Calculated properties

When AlGaCuO4 (space group P4_122, no. 91) is calculated with HSE06, the max. abs. magnetic moment per Cu atom (within atomic spheres) is 0.76 μB. We ran HSE06 on TcNd6O12 (space group R-3, no. 148) (remark: 4f moments left out) and found that its max. abs. magnetic moment per Tc atom (within atomic spheres) is 0.58 μB.